HSE06 predicts that a Ge dangling bond (backed by two Si and one Ge) with added NH2 near the interface of SiO2 on relaxed Si0.5Ge0.5(001) (0.9 Å into the Si0.5Ge0.5 from interface 1) (remark: one site in one model; the passivant also bonds to other atoms; its rebonding leaves an atom further out short of a bond) has a net spin moment, q = +2 of 0.00 Bohr magnetons.
HSE06 gives a silicon vacancy (V_Si) in the vicinity of the Si(001)-HfSiO4 interface (8.6 Å into the Si from interface 1, the upper (001) face of Si against HfSiO4, at a site bonded to 4 Si) (remark: one site in one model; the defect moves or rebonds away from this site) a net spin moment, q = -1 of 1 Bohr magnetons, a shortest Si···Si separation across the vacancy, charge state -1 of 2.42 Å and a maximum on-site spin moment from Hirshfeld partitioning, on Si, charge state -1 of 0.45 Bohr magnetons.
HSE06 gives Ga-on-Si substitution near the Si3N4/polar GaN interfaces (5.0 Å into the amorphous Si3N4 from interface 2, the N face, (000-1), of GaN against Si3N4, at a site bonded to 4 N) (remark: one site in one model) a net spin moment, q = -1 of 0.00 Bohr magnetons, a d_min of the Ga atom (bond to N, q = -1) of 1.872 Å and an intrinsic atomic orbital (IAO) partial charge of Ga in charge state -1 of 0.94 e.
HSE06 gives a missing O atom with added S near the SiO2/Si(001) interface (model 2) (0.8 Å into the Si from interface 1) (remark: one site in one model) a net spin moment, q = 0 of 0.00 Bohr magnetons, a d_min of the S atom (bond to Si, q = 0) of 2.145 Å and an intrinsic atomic orbital (IAO) partial charge of S in charge state 0 of -0.39 e.
HSE06+D3(BJ) predicts that the H interstitial near the amorphous HfO2/monolayer MoS2 interface (0.5 Å into the amorphous HfO2 from interface 2, bonded to 1 O at charge +1, bonded to 1 S at charge -1) (remark: one site in one model) has a net spin moment, q = +1 of 0.00 Bohr magnetons, a d_min of the H atom (bond to O, q = +1) of 0.961 Å and an intrinsic atomic orbital (IAO) partial charge of H in charge state +1 of 0.36 e.
HSE06 gives an oxygen vacancy close to the interface between amorphous SiO2 and (-201) β-Ga2O3 (1.0 Å into the β-Ga2O3 from interface 1, at a site bonded to 3 Ga + 1 Si) (remark: one site in one model) a net spin moment, q = +2 of 0.00 Bohr magnetons and a shortest Ga···Ga separation across the vacancy, charge state +2 of 3.40 Å.
HSE06 predicts that H interstitial in the interfacial region of Al2O3 on In-terminated (001) InAs (4.5 Å into the amorphous Al2O3 from interface 2, the lower cation-terminated (001) face of InAs against Al2O3, bonded to 1 O at charge +1, bonded to 2 Al at charge -1) (remark: one site in one model; its depth differs with its charge) has a net spin moment, q = -1 of 0.00 Bohr magnetons, a d_min of the H atom (bond to Al, q = -1) of 1.765 Å and an intrinsic atomic orbital (IAO) partial charge of H in charge state -1 of -0.26 e.
HSE06 predicts that V_O defect in the interface region of HfO2 on Ge(001) (5.7 Å into the amorphous HfO2 from interface 1, the upper (001) face of Ge against HfO2, at a site bonded to 3 Hf) (remark: one site in one model) has a net spin moment, q = +2 of 0.00 Bohr magnetons and a shortest Hf···Hf separation across the vacancy, charge state +2 of 3.74 Å.
HSE06 predicts that a regular Si-Si bond with added H and F near the interface of SiO2 on Si0.75Ge0.25(001) strained to Si (1.6 Å into the Si0.75Ge0.25 from interface 1) (remark: one site in one model) has a net spin moment, q = +1 of 1 Bohr magnetons and a maximum on-site spin moment from Hirshfeld partitioning, on Ge, charge state +1 of 0.53 Bohr magnetons.
HSE06 predicts that a C dangling bond (backed by three C, a C on a Si site of the top layer) with As in place of the C near the interface of SiO2 on the polar faces of 4H-SiC (model 4) (1.1 Å into the 4H-SiC from interface 1, the Si face, (0001), of 4H-SiC against SiO2) (remark: one site in one model) has a net spin moment, q = -2 of 0.00 Bohr magnetons, a d_min of the As atom (bond to C, q = -2) of 2.026 Å and an intrinsic atomic orbital (IAO) partial charge of As in charge state -2 of 0.12 e.
HSE06 predicts that As on Se's site in free-standing monolayer PdSe2 (pentagonal) (remark: such sites, shapes and spins missed their lab check) has a total spin magnetization for charge state +1 of 0.0 Bohr magnetons, a d(As–Se) to the nearest neighbour at q = +1 of 2.27 Å, a Bader charge of the As atom in charge state +1 of 0.48 e, a total spin magnetization for charge state 0 of 1 Bohr magnetons, a d(As–Se) to the nearest neighbour at q = 0 of 2.34 Å and a Bader charge of the As atom in charge state 0 of 0.32 e.
HSE06 predicts that N on O's site near the interface of amorphous Al2O3 on amorphous InGaZn4O7 (2.2 Å into the amorphous InGaZn4O7 from interface 1, at a site bonded to 4 Zn) (remark: one site in one model) has a net spin moment, q = +4 of 1 Bohr magnetons, a d_min of the N atom (bond to O, q = +4) of 1.326 Å, an intrinsic atomic orbital (IAO) partial charge of N in charge state +4 of -0.03 e and a maximum on-site spin moment from Hirshfeld partitioning, on N, charge state +4 of 0.56 Bohr magnetons.
HSE06 gives an O vacancy with added H near the interface of Si4O5N2 on Si(001) (0.6 Å into the Si from interface 2) (remark: one site in one model) a net spin moment, q = -1 of 0.00 Bohr magnetons, a d_min of the H atom (bond to Si, q = -1) of 1.494 Å and an intrinsic atomic orbital (IAO) partial charge of H in charge state -1 of -0.18 e.
HSE06 predicts that an O vacancy near the interface of amorphous La2O3 on amorphous HfO2 (0.5 Å into the amorphous La2O3 from interface 1, at a site bonded to 1 Hf + 3 La) (remark: one site in one model) has a net spin moment, q = -1 of 1 Bohr magnetons, a shortest La···La separation across the vacancy, charge state -1 of 3.36 Å and a maximum on-site spin moment from Hirshfeld partitioning, on Hf, charge state -1 of 0.21 Bohr magnetons.
RPBE-D3(0) on r2SCAN+rVV10 geometries predicts that one N atom on free-standing graphene with a trivacancy (where it lands) (remark: bonds of the sheet break open) has a total magnetic moment of 1 Bohr magnetons.
HSE06 gives a Ge vacancy near the SiO2 interface with fully relaxed (001)-oriented Si0.25Ge0.75 (3.3 Å into the Si0.25Ge0.75 from interface 2, at a site bonded to 3 Ge + 1 Si) (remark: one site in one model) a net spin moment, q = +1 of 1 Bohr magnetons, a shortest Ge···Ge separation across the vacancy, charge state +1 of 2.84 Å and a maximum on-site spin moment from Hirshfeld partitioning, on Ge, charge state +1 of 0.52 Bohr magnetons.
HSE06 gives a vacant oxygen site near the boundary between the Al2O3 overlayer and gallium-terminated GaAs(001) (4.7 Å into the amorphous Al2O3 from interface 2, the lower cation-terminated (001) face of GaAs against Al2O3, at a site bonded to 4 Al) (remark: one site in one model) a net spin moment, q = 0 of 0.00 Bohr magnetons and a shortest Al···Al separation across the vacancy, charge state 0 of 2.64 Å.
HSE06-D3(BJ) on r2SCAN+rVV10 geometries predicts that one P atom on free-standing monolayer 1H-WS2 with one S vacancy in the upper face (where it lands from above) has a total magnetic moment of 1 Bohr magnetons and a calculated Eg at Γ (80-atom periodic sheet) of 0.44 eV.
HSE06 predicts that (V_O + Cl) near the interface of Al0.25Ga0.75N(0001) with overlying Al2O3 (0.8 Å into the amorphous Al2O3 from interface 1, the Ga face, (0001), of Al0.25Ga0.75N against Al2O3) (remark: one site in one model) has a net spin moment, q = +1 of 0.00 Bohr magnetons, a d_min of the Cl atom (bond to Ga, q = +1) of 2.217 Å and an intrinsic atomic orbital (IAO) partial charge of Cl in charge state +1 of 0.00 e.
HSE06 predicts that V_N near the Si3N4/Al0.25Ga0.75N interface on the polar faces of Al0.25Ga0.75N (1.4 Å into the Al0.25Ga0.75N from interface 1, the metal face, (0001), of Al0.25Ga0.75N against Si3N4, at a site bonded to 4 Ga) (remark: one site in one model) has a net spin moment, q = +3 of 0.00 Bohr magnetons and a shortest Ga···Ga separation across the vacancy, charge state +3 of 3.76 Å.
rev-vdW-DF2 on r2SCAN+rVV10 geometries predicts that one Cl atom on free-standing graphene with a divacancy whose 4 rim atoms each carry one H (at the transition state for passing through) has a total magnetic moment of 0.94 Bohr magnetons.
HSE06 predicts that Pt on Si's site near the interface of pseudomorphic Si0.75Ge0.25 on Si(001) (2.1 Å into the Si0.75Ge0.25 from interface 1, at a site bonded to 4 Si) (remark: one site in one model) has a net spin moment, q = +2 of 0.00 Bohr magnetons, a d_min of the Pt atom (bond to Si, q = +2) of 2.357 Å and an intrinsic atomic orbital (IAO) partial charge of Pt in charge state +2 of 0.26 e.
HSE06 gives a near-interfacial C DB (three back bonds to Si) with added Cl in a stack of Al2O3 on (0001)-face 4H-SiC (1.0 Å into the 4H-SiC from interface 2, the C face, (000-1), of 4H-SiC against Al2O3) (remark: one site in one model; involves a charge that breaks a bond of the interface's own) a net spin moment, q = -2 of 0.00 Bohr magnetons, a d_min of the Cl atom (bond to C, q = -2) of 1.789 Å and an intrinsic atomic orbital (IAO) partial charge of Cl in charge state -2 of 0.13 e.
HSE06 gives an adatom of Ni on free-standing puckered monolayer GeSe (remark: the same atoms are lower as another defect; such sites, shapes and spins missed their lab check) a total spin magnetization for charge state +2 of 0.0 Bohr magnetons, a d(Ni–Ge) to the nearest neighbour at q = +2 of 2.27 Å, a h_Ni above the outer atomic plane (q = +2) of 0.34 Å, a Bader charge of the Ni atom in charge state +2 of 0.18 e, a total spin magnetization for charge state +1 of 1 Bohr magnetons and a d(Ni–Ge) to the nearest neighbour at q = +1 of 2.33 Å.
HSE06 gives a vacant oxygen site near the boundary between the Al2O3 overlayer and arsenic-terminated In0.5Ga0.5As(001) (1.8 Å into the amorphous Al2O3 from interface 1, the upper As-terminated (001) face of In0.5Ga0.5As against Al2O3, at a site bonded to 4 Al) (remark: one site in one model) a net spin moment, q = -1 of 1 Bohr magnetons, a shortest Al···Al separation across the vacancy, charge state -1 of 2.61 Å and a maximum on-site spin moment from Hirshfeld partitioning, on Al, charge state -1 of 0.18 Bohr magnetons.
HSE06 gives interstitial H near the interface of ZrO2/SiO2 on Si(001) (0.7 Å into the amorphous SiO2 from interface 1, the upper (001) face of Si against SiO2, bonded to 2 Si at charge +1, bonded to 1 Zr at charge -1) (remark: one site in one model; its rebonding leaves an atom further out short of a bond) a net spin moment, q = 0 of 1 Bohr magnetons, a d_min of the H atom (bond to Si, q = 0) of 1.482 Å, an intrinsic atomic orbital (IAO) partial charge of H in charge state 0 of -0.18 e and a maximum on-site spin moment from Hirshfeld partitioning, on Si, charge state 0 of 0.51 Bohr magnetons.
HSE06 predicts that V_O with added N near the a-HfO2/a-SiO2 interface (model 2) (1.0 Å into the amorphous HfO2 from interface 1) (remark: one site in one model) has a net spin moment, q = +4 of 1 Bohr magnetons, a d_min of the N atom (bond to O, q = +4) of 1.316 Å, an intrinsic atomic orbital (IAO) partial charge of N in charge state +4 of 0.11 e and a maximum on-site spin moment from Hirshfeld partitioning, on N, charge state +4 of 0.51 Bohr magnetons.
HSE06 gives a normal Ge–Ge bond carrying an added N atom close to the Ge(001)/GeO2 interface (1.1 Å into the Ge from interface 1) (remark: one site in one model) a net spin moment, q = -1 of 0.00 Bohr magnetons, a d_min of the N atom (bond to Ge, q = -1) of 1.855 Å and an intrinsic atomic orbital (IAO) partial charge of N in charge state -1 of -0.90 e.
HSE06 predicts that near-interface Ga vacancy in a pseudomorphic Al0.25Ga0.75N/GaN(0001) heterostructure (1.6 Å into the Al0.25Ga0.75N from interface 1, the Ga face, (0001), of GaN against Al0.25Ga0.75N, at a site bonded to 4 N) (remark: one site in one model) has a net spin moment, q = 0 of 3 Bohr magnetons, a shortest N···N separation across the vacancy, charge state 0 of 3.44 Å and a maximum on-site spin moment from Hirshfeld partitioning, on N, charge state 0 of 0.62 Bohr magnetons.
HSE06 predicts that an O vacancy with added H and F near the interface of orthorhombic Hf0.5Zr0.5O2(100) on amorphous SiO2 (0.3 Å into the orthorhombic Hf0.5Zr0.5O2 from interface 1) (remark: one site in one model) has a net spin moment, q = +1 of 1 Bohr magnetons and a maximum on-site spin moment from Hirshfeld partitioning, on Zr, charge state +1 of 0.64 Bohr magnetons.
HSE06 gives Zn substituting for Al near the a-Al2O3/a-InGaZnO4 interface (0.9 Å into the amorphous Al2O3 from interface 1, at a site bonded to 4 O) (remark: one site in one model) a net spin moment, q = +1 of 0.00 Bohr magnetons, a d_min of the Zn atom (bond to O, q = +1) of 1.877 Å and an intrinsic atomic orbital (IAO) partial charge of Zn in charge state +1 of 1.55 e.
HSE06 gives defect complex of an oxygen vacancy and an added hydrogen atom near the a-ZrO2/a-Al2O3 heterointerface (0.6 Å into the amorphous ZrO2 from interface 1) (remark: one site in one model) a net spin moment, q = +1 of 0.00 Bohr magnetons, a d_min of the H atom (bond to Zr, q = +1) of 1.983 Å and an intrinsic atomic orbital (IAO) partial charge of H in charge state +1 of -0.27 e.